Simulation summary

formula; symmetry; system; theory; remark; result; experimental value
Cu₅PtCo; R3m; -2.4% biaxial strain in the (0001) plane; PBEsol; doubtful; strain energy per atom 19.43 meV atom⁻¹; -
CdV₅C₂; Immm; -; PBEsol; -; volume 11.7 A^3/atom; -
C14H4S12; P-1; +2.4% biaxial strain in the (010) plane; r2SCAN+D3(BJ); -; computed VBM–CBM gap 1.27 eV; -
ZnCr; P4/nmm; spins 90° spiral; r2SCAN; -; "highest spin magnetic moment among all atomic sites 0.124 μB; ΔE relative to the FM-initialised state -0.231 meV per Cr atom"; -
silica; Ama2; at 4 GPa; r2SCAN0; -; computed VBM–CBM gap 9.03 eV; SiO2 (quartz, P3121) at ambient pressure: band gap = 9.0 eV (approximate)
Ti₂ZrPb₃O₉; P4/mmm; at 1.5 GPa; rSCAN; -; m_e* 0.78 mₑ; -
Al₂Ga₃N₃As₂; Cm; -; PBEsol; -; ΔE_f -0.46 eV atom⁻¹; -
SrCaSiO4; Cmcm; -; r2SCAN; -; ΔE_f -3.13 eV atom⁻¹; -
PbSiGe₂; Pmm2; -1.5% biaxial strain in the (001) plane; r2SCAN; -; volume 25.7 A^3/atom; -
PtPdSe₂O₆; P-1; -; rev-vdW-DF2; -; m_e* 1.45 mₑ; -
RhCsS₂; R3m; -; optB88-vdW; -; elastic Debye temperature θ_D 301.2 K; -
AlIn₃SbP₂As; Ima2; -2% biaxial strain in the (001) plane; PBEsol; -; volume 26.4 A^3/atom; -
BiSnAg₂Au; P3m1; on the lattice of AuIn2SnBi; WC; -; density of states N(E) averaged over approximately E_F ± 0.2 eV 0.533 states/eV per atom; -
SnAuSb; P-43m; -; PET-OMAD-S (machine-learned potential); -; ΔE_f -0.06 eV atom⁻¹; -
strontium nickel niobate; P-3m1; -; PBEsol+DMFT; -; "largest screened d-shell local moment in the paramagnetic phase 1.838 μB; instantaneous d-shell moment (maximum over sites) 1.891 μB"; -
MgCa₄Te₄S; Immm; -; PBEsol; doubtful; m_e* 0.38 mₑ; -